monoclinic RbCuPdSe5 (P2_1/m, no. 11) by the study of doping limits (r2SCAN+rVV10, against HSE06's band edges) → n-type dopability limit below the conduction-band minimum (CBM) 0.55 eV, lowest Fermi level attainable by p-type doping, referenced to the VBM 0.22 eV
trigonal YSc2N3 (P-3m1, no. 164) by the study of doping limits (r2SCAN, against HSE06's band edges) → n-type dopability limit below the conduction-band minimum (CBM) -2.11 eV, lowest Fermi level attainable by p-type doping, referenced to the VBM 0.01 eV
tetragonal NaZnP (P4/nmm, no. 129) by the study of doping limits (r2SCAN, against HSE06's band edges) → n-type dopability limit below the conduction-band minimum (CBM) 0.52 eV, lowest Fermi level attainable by p-type doping, referenced to the VBM -0.61 eV, doping limit (lesser of n-type and p-type) -0.61 eV
tetragonal Li2CdSnTe4 (I-4, no. 82) by the study of doping limits (r2SCAN+rVV10, against HSE06's band edges) → n-type dopability limit below the conduction-band minimum (CBM) 0.56 eV, lowest Fermi level attainable by p-type doping, referenced to the VBM 0.67 eV
monoclinic Ga2O3 by the study of doping limits (r2SCAN+rVV10, against HSE06's band edges) → n-type dopability limit below the conduction-band minimum (CBM) -0.96 eV
hexagonal CaIn2O4 (P-6, no. 174) by the study of doping limits (r2SCAN, against HSE06's band edges) → n-type dopability limit below the conduction-band minimum (CBM) 0.90 eV, lowest Fermi level attainable by p-type doping, referenced to the VBM 1.40 eV
orthorhombic ZnSnAsP (I2_12_12_1, no. 24) by the study of doping limits (r2SCAN, against HSE06's band edges) → n-type dopability limit below the conduction-band minimum (CBM) -0.061 eV, lowest Fermi level attainable by p-type doping, referenced to the VBM -0.10 eV
ZnAl2S4 (Fd-3m) by the study of doping limits (r2SCAN, against HSE06's band edges) → n-type dopability limit below the conduction-band minimum (CBM) 0.35 eV, lowest Fermi level attainable by p-type doping, referenced to the VBM 1.08 eV, max(n-type doping limit below CBM, p-type doping limit above VBM) 1.08 eV
monoclinic Ag2HgSnSeS3 (Cm, no. 8) by the study of doping limits (r2SCAN, against HSE06's band edges) → n-type dopability limit below the conduction-band minimum (CBM) -0.099 eV, lowest Fermi level attainable by p-type doping, referenced to the VBM 0.26 eV
Rb2CuVS4 (Fddd) by the study of doping limits (r2SCAN, against HSE06's band edges) → n-type dopability limit below the conduction-band minimum (CBM) -0.41 eV
monoclinic Ag2In2GeSe6 (Cc, no. 9) by the study of doping limits (r2SCAN, against HSE06's band edges) → n-type dopability limit below the conduction-band minimum (CBM) -0.01 eV
Zr3N4 (Pnma) by the study of doping limits (r2SCAN, against HSE06's band edges) → n-type dopability limit below the conduction-band minimum (CBM) -0.25 eV, lowest Fermi level attainable by p-type doping, referenced to the VBM 0.76 eV
ottemannite Sn2S3 (Pnma, no. 62) by the study of doping limits (r2SCAN+rVV10, against HSE06's band edges) → n-type dopability limit below the conduction-band minimum (CBM) -0.08 eV, lowest Fermi level attainable by p-type doping, referenced to the VBM -0.07 eV
tetragonal Ag2CuSbS4 (I-4, no. 82) by the study of doping limits (r2SCAN+rVV10, against HSE06's band edges) → n-type dopability limit below the conduction-band minimum (CBM) 0.04 eV, lowest Fermi level attainable by p-type doping, referenced to the VBM -0.43 eV
orthorhombic BaTeS3 (Pnma, no. 62) by the study of doping limits (r2SCAN+rVV10, against HSE06's band edges) → n-type dopability limit below the conduction-band minimum (CBM) 0.42 eV
GaP by the study of doping limits (r2SCAN, against HSE06's band edges) → n-type dopability limit below the conduction-band minimum (CBM) -0.144 eV, lowest Fermi level attainable by p-type doping, referenced to the VBM -0.82 eV
ZnSb2 (P43212) by the study of doping limits (r2SCAN, against HSE06's band edges) → n-type dopability limit below the conduction-band minimum (CBM) -0.12 eV, lowest Fermi level attainable by p-type doping, referenced to the VBM -0.19 eV
monoclinic PtSO4 (C2/c, no. 15) by the study of doping limits (r2SCAN, against HSE06's band edges) → n-type dopability limit below the conduction-band minimum (CBM) 1.82 eV, lowest Fermi level attainable by p-type doping, referenced to the VBM -0.73 eV, doping limit (lesser of n-type and p-type) -0.73 eV
tetragonal scheelite BiVO4 by the study of doping limits (r2SCAN, against HSE06's band edges) → n-type dopability limit below the conduction-band minimum (CBM) 0.26 eV, lowest Fermi level attainable by p-type doping, referenced to the VBM 1.21 eV
CuInTe2 (I-42d) by the study of doping limits (r2SCAN+rVV10, against HSE06's band edges) → n-type dopability limit below the conduction-band minimum (CBM) 0.38 eV, lowest Fermi level attainable by p-type doping, referenced to the VBM -0.36 eV
rhombohedral TbCoSc6I12 (R-3, no. 148) by the study of doping limits (r2SCAN+rVV10, against HSE06's band edges) → n-type dopability limit below the conduction-band minimum (CBM) -0.261 eV
cubic GeAs4S8 (F-43m, no. 216) by the study of doping limits (r2SCAN+rVV10, against HSE06's band edges) → n-type dopability limit below the conduction-band minimum (CBM) 0.48 eV, lowest Fermi level attainable by p-type doping, referenced to the VBM 0.31 eV
orthorhombic ordered InAs0.25P0.75 (Amm2, no. 38) by the study of doping limits (r2SCAN, against HSE06's band edges) → n-type dopability limit below the conduction-band minimum (CBM) -0.98 eV, lowest Fermi level attainable by p-type doping, referenced to the VBM -0.47 eV, max(n-type doping limit below CBM, p-type doping limit above VBM) -0.47 eV
tetragonal CuHg2BS4 (I-4, no. 82) by the study of doping limits (r2SCAN, against HSE06's band edges) → n-type dopability limit below the conduction-band minimum (CBM) 0.46 eV, lowest Fermi level attainable by p-type doping, referenced to the VBM 0.12 eV, max(n-type doping limit below CBM, p-type doping limit above VBM) 0.46 eV